Calculated properties

Crystal & System & Functional & Remark & ⁷¹Ga QCC (C_Q) [MHz] & Electric-field-gradient (EFG) asymmetry η \\
\hline
amorphous InGaZnO4 of low density (4.75 g/cm³) & Ga atom (bonded to 4 O at 1.82 to 1.87 Å) (the lower in coupling of 2 such), defect-free, quenched sample 3 & r²SCAN & such values missed their lab check; a learned potential made the glass & 8.7 & 0.85 \\